First-principles data

formula; symmetry; method; result
TaP4S5Cl5; No. 2; r²SCAN+SOC; "valence-band spin splitting 0.00 meV; k-linear spin-splitting coefficient of the valence band 0.00 eV Å; conduction-band spin splitting Δc 0.00 meV; coefficient α of the linear-in-k spin splitting in the conduction band 0.00 eV Å"
Hf2NiPdCu2Ga2; No. 115; r2SCAN; "number of electrons in occupied 5d states per Hf atom 3.2; centroid of the occupied Hf 5d PDOS (EF = 0) -2.85 eV; number of electrons in occupied 3d states per Ni atom 8.8; centroid of the occupied Ni 3d PDOS (EF = 0) -2.06 eV; number of electrons in occupied 4d states per Pd atom 9.2; centroid of the occupied Pd 4d PDOS (EF = 0) -3.92 eV"
BaCr2AsO10; No. 2; r2SCAN; "nearest-neighbour O–O distance 1.47 angstrom; minimum Cr–O interatomic distance 1.59 angstrom; minimum As–O interatomic distance 1.63 angstrom; minimum Ba–O interatomic distance 2.72 angstrom"
Mg4PdCu2; R-3m; r2SCAN; "unscreened Drude ħω_p 6.27 eV; lowest unscreened intraband plasma energy over electric-field directions 5.61 eV; energy of the lowest plasmon mode 11.34 eV; plasmonic figure of merit −ε′/ε″ at 633 nm 1.5; solar absorptance at zero transmittance 24 %; T_lum (film thickness 10 nm) 34 %"